Formula & System & Theory & Remark & Result \\
\hline
amorphous organosilica (SiCOH) with a quarter of its siloxane linkages replaced by Si-CH₂-Si (represented by Si₃₂C₁₆O₄₈H₃₂) & reaction Si-O + HF → Si-F + H-O of one molecule with one Si-O bond, at one 1.62 Å bond picked for a low transition state, with the attacked Si bonded to 3 O and 1 C, and the leaving O to 2 Si at an angle of 127° to the bond & r2SCAN+rVV10 & the glass is a bond-switching model & ΔZPE of the pre-reaction complex (vs. free molecule + bare glass) 0.07 eV \\
low-k organosilicate glass (SiCOH) with a 1:1 CH3:Si ratio (Si₂₂C₂₂O₃₃H₆₆ supercell) & reaction Si-O + NH3 → Si-NH2 + H-O of one molecule with one Si-O bond, at one 1.62 Å bond picked as typical, with the attacked Si bonded to 3 O and 1 C, and the leaving O to 2 Si at an angle of 150° to the bond & r2SCAN+rVV10 & the glass is a bond-switching model & ΔZPE of the pre-reaction complex (vs. free molecule + bare glass) 0.06 eV; transition-state ΔZPE with respect to the free molecule and the bare glass 0.03 eV; change in zero-point energy on reaction (from the free molecule and the empty glass) 0.06 eV \\
borophosphosilicate glass (BPSG) with 3 B and 2 P atoms per 14 Si atoms (Si₂₈B₆P₄O₇₅ cell) & reaction B-O + HCl → B-Cl + H-O of one molecule with one B-O bond, at one 1.37 Å bond picked for a low transition state, with the attacked B bonded to 3 O, and the leaving O to 1 B and 1 Si at an angle of 118° to the bond & r2SCAN+rVV10 & the glass is a bond-switching model & ΔZPE of the pre-reaction complex (vs. free molecule + bare glass) 0.06 eV \\
amorphous-phase Si₄O₅N₂ & reaction Si-N + NH3 → Si-NH2 + H-N of one molecule with one Si-N bond, at one 1.76 Å bond picked as typical, with the attacked Si bonded to 3 O and 1 N, and the leaving N to 3 Si at angles of 111° and 119° to the bond & r2SCAN+rVV10 & a learned potential made the glass & ΔZPE of the pre-reaction complex (vs. free molecule + bare glass) 0.11 eV; change in zero-point energy on reaction (from the free molecule and the empty glass) 0.12 eV \\
amorphous hydrogenated silicon carbide (a-SiC:H) containing 42 at.% hydrogen (Si₄₀C₄₄H₆₀ model) & reaction Si-C + H2O → Si-OH + H-C of one molecule with one Si-C bond, at one 1.9 Å bond picked as typical, with the attacked Si bonded to 4 C, and the leaving C to 2 H and 2 Si at angles of 106°, 108° and 109° to the bond & r2SCAN+rVV10 & the glass is a bond-switching model & ΔZPE of the pre-reaction complex (vs. free molecule + bare glass) 0.08 eV; transition-state ΔZPE with respect to the free molecule and the bare glass -0.06 eV; change in zero-point energy on reaction (from the free molecule and the empty glass) 0.16 eV \\
amorphous SiO2 with one OH group to six Si (modelled as Si36O75H6) & reaction Si-O + HF → Si-F + H-O of one molecule with one Si-O bond, at one 1.64 Å bond picked for a low transition state, with the attacked Si bonded to 4 O, and the leaving O to 2 Si at an angle of 120° to the bond & r2SCAN+rVV10 & the glass is a bond-switching model; counted from a lower form of the glass & ΔZPE of the pre-reaction complex (vs. free molecule + bare glass) 0.08 eV; transition-state ΔZPE with respect to the free molecule and the bare glass 0.01 eV; change in zero-point energy on reaction (from the free molecule and the empty glass) 0.10 eV \\
amorphous SiOCN with 11% H (modelled as Si40O40N18C10H14) & reaction Si-O + H2 → Si-H + H-O of one molecule with one Si-O bond, at one 1.62 Å bond picked as typical, with the attacked Si bonded to 3 O and 1 N, and the leaving O to 2 Si at an angle of 120° to the bond & r2SCAN+rVV10 & the glass is a bond-switching model & ΔZPE of the pre-reaction complex (vs. free molecule + bare glass) 0.06 eV \\
OSG (SiCOH) with one methyl group per three Si atoms (modeled as Si₃₀C₁₀O₅₅H₃₀) & reaction Si-O + NH3 → Si-NH2 + H-O of one molecule with one Si-O bond, at one 1.61 Å bond picked as typical, with the attacked Si bonded to 4 O, and the leaving O to 2 Si at an angle of 132° to the bond & r2SCAN+rVV10 & the glass is a bond-switching model & ΔZPE of the pre-reaction complex (vs. free molecule + bare glass) 0.06 eV; transition-state ΔZPE with respect to the free molecule and the bare glass -0.01 eV; change in zero-point energy on reaction (from the free molecule and the empty glass) 0.08 eV \\
amorphous-phase Si₂N₂O & reaction Si-N + H2 → Si-H + H-N of one molecule with one Si-N bond, at one 1.88 Å bond picked for a low transition state and for a low product, with the attacked Si bonded to 4 N, and the leaving N to 3 Si at angles of 89° and 156° to the bond & r2SCAN+rVV10 & a learned potential made the glass & ΔZPE of the pre-reaction complex (vs. free molecule + bare glass) 0.17 eV; transition-state ΔZPE with respect to the free molecule and the bare glass 0.16 eV; change in zero-point energy on reaction (from the free molecule and the empty glass) 0.31 eV \\
hydrogenated amorphous silicon carbonitride (SiCN:H) with 39% H (modelled as Si36N22C28H54) & reaction Si-H + HBr → Si-Br + H2 of one molecule with one Si-H bond, at one 1.49 Å bond picked as typical, with the attacked Si bonded to 2 H and 2 C, and the leaving H to 1 Si & r2SCAN+rVV10 & the glass is a bond-switching model & ΔZPE of the pre-reaction complex (vs. free molecule + bare glass) 0.03 eV; transition-state ΔZPE with respect to the free molecule and the bare glass 0.01 eV; ZPVE correction to the reaction energy (free molecule and guest-free glass as reactants, by-product released to the gas phase) -0.09 eV \\
amorphous-phase Zn₂SiO₄ & reaction Si-O + H2O → Si-OH + H-O of one molecule with one Si-O bond, at one 1.62 Å bond picked as typical, with the attacked Si bonded to 4 O, and the leaving O to 1 Si and 2 Zn at angles of 120° and 141° to the bond & r2SCAN+rVV10 & a learned potential made the glass; other bonds change too & ΔZPE of the pre-reaction complex (vs. free molecule + bare glass) 0.14 eV \\
carbon-doped oxide (SiCOH) with two CH3 for every three Si (amorphous Si₂₇C₁₈O₄₅H₅₄ model) & reaction Si-CH3 + H2 → Si-H + CH4 of one molecule with one Si-CH3 bond, at one 1.84 Å bond picked for a low transition state, with the attacked Si bonded to 3 O and 1 C, and the leaving C to 3 H and 1 Si at angles of 110°, 111° and 112° to the bond & r2SCAN+rVV10 & the glass is a bond-switching model & ΔZPE of the pre-reaction complex (vs. free molecule + bare glass) 0.04 eV; ZPVE correction to the reaction energy (free molecule and guest-free glass as reactants, by-product released to the gas phase) 0.18 eV \\
non-crystalline SiBCN with 8 atom % H (represented by Si₂₈B₂₄N₅₄C₈H₁₀) & reaction Si-C + H2O → Si-OH + H-C of one molecule with one Si-C bond, at one 1.82 Å bond picked for a low transition state, with the attacked Si bonded to 3 N and 1 C, and the leaving C to 1 B and 2 Si at angles of 106° and 133° to the bond & r2SCAN+rVV10 & the glass is a bond-switching model; other bonds change too; this glass's gap and easiest reactions may be those of defects; counted from a lower form of the glass & ΔZPE of the pre-reaction complex (vs. free molecule + bare glass) 0.08 eV \\
silicon-rich hydrogenated amorphous silicon nitride (SiN:H) with 13% H (modelled as Si52N56H16) & reaction Si-H + H2O → Si-OH + H2 of one molecule with one Si-H bond, at one 1.49 Å bond picked as typical, with the attacked Si bonded to 1 H, 1 N and 2 Si, and the leaving H to 1 Si & r2SCAN+rVV10 & the glass is a bond-switching model & ΔZPE of the pre-reaction complex (vs. free molecule + bare glass) 0.08 eV; transition-state ΔZPE with respect to the free molecule and the bare glass 0.00 eV; ZPVE correction to the reaction energy (free molecule and guest-free glass as reactants, by-product released to the gas phase) -0.12 eV \\
amorphous-phase TiO₂ & reaction Ti-O + NH3 → Ti-NH2 + H-O of one molecule with one Ti-O bond, at one 1.92 Å bond picked for a low transition state, with the attacked Ti bonded to 5 O, and the leaving O to 3 Ti at angles of 105° and 114° to the bond & r2SCAN+rVV10 & a learned potential made the glass; other bonds change too & ΔZPE of the pre-reaction complex (vs. free molecule + bare glass) 0.15 eV \\
amorphous ZrO2 & reaction Zr-O + NH3 → Zr-NH2 + H-O of one molecule with one Zr-O bond, at one 2.18 Å bond picked for a low product, with the attacked Zr bonded to 6 O, and the leaving O to 4 Zr at angles of 100°, 103° and 106° to the bond & r2SCAN+rVV10 & a learned potential made the glass; other bonds change too & ΔZPE of the pre-reaction complex (vs. free molecule + bare glass) 0.13 eV \\